Computed values

formula  symmetry  theory  formation energy from the elements [eV atom⁻¹]
Ru5NiSi6  C2/m  GGA-PBEsol  -0.61
WCo3Si5  I-4m2  LDA  -0.51